GGA-PBEsol gives Pb4Hg2S3Se3 (space group C2/m) a mean atomic volume of 25 Å^3/atom.